DFT results

Calculations on the ligand transfer F* + Ga(CH3)3 → CH3* + GaF(CH3)2, which hands CH3 to a top Hf atom (originally bonded to 5 F and 3 O) on fluorinated monoclinic HfO2(-111), with 18.3 F per nm² (1.31 nm² cell) with transition-state theory on r2SCAN+rVV10 (remark: this method missed its lab check on barriers; a lower path may exist; the products lie above the transition state; the starting site has a lower form; the surface is metastable, as it has a lower form) yield a log10 of the rate per vacant site in s⁻¹ for barrier crossing from the gas phase, 1 Torr and 150 °C of -2.6, a log10 of the rate per vacant site in s⁻¹ for barrier crossing from the gas phase, 1 Torr and 250 °C of -2.3, a log10 of the rate per vacant site in s⁻¹ for barrier crossing from the gas phase, 1 Torr and 350 °C of -2.0, a log10 of the kinetic constant in s⁻¹ for the adsorbed molecule passing over the barrier at 150 °C of 3.1, a log10 of the kinetic constant in s⁻¹ for the adsorbed molecule passing over the barrier at 250 °C of 4.6 and a log10 of the kinetic constant in s⁻¹ for the adsorbed molecule passing over the barrier at 350 °C of 5.6.

With PBE0-D3(BJ)//ωB97X-D3(BJ), we obtain for the gas-phase dissociative electron attachment e⁻ + LaS → La⁻ + S (remark: not checked against measurements; an atom's spin-orbit lowering may be too small) a reaction threshold energy from thermochemistry at 0 K of 5.36 eV.